Calculated properties

With r²SCAN, we obtain for a Ga atom (bonded to 4 O; 3.59 Å from the defect) at an O vacancy holding one H (charge +1; as H on metal; the missing O was bonded to 2 Ga and 1 Zn; nearest metals Zn at 1.7 Å, Ga at 1.8 Å, Ga at 3.1 Å, Ga at 3.3 Å and Ga at 3.3 Å) in a-GaZnO (Ga:Zn = 2:1) (remark: not checked against measurements; a learned potential made the glass; without the cell's charged background, about 0.2 eV higher per unit of positive charge; with the core hole its sign may differ) a Ga 1s binding energy shift without final-state effects, relative to the Ga average in the defect-free film of -0.28 eV and a Ga 1s BE shift (initial state only, same atom, defective minus pristine) of -0.18 eV.

Calculations on a Ga atom (bonded to 4 O; 3.92 Å from the defect) at an O vacancy holding one H (charge +1; as H on metal; the missing O was bonded to 1 In and 2 Ga; nearest metals Ga at 1.7 Å, In at 2.2 Å, Ga at 2.4 Å, In at 3.2 Å and Ga at 3.6 Å) in amorphous In-Ga oxide (In:Ga = 1:2) with r²SCAN (remark: not checked against measurements; a learned potential made the glass; without the cell's charged background, about 0.2 eV higher per unit of positive charge; with the core hole its sign may differ) yield a Ga 1s binding energy shift without final-state effects, relative to the Ga average in the defect-free film of 0.64 eV and a Ga 1s BE shift (initial state only, same atom, defective minus pristine) of 0.10 eV.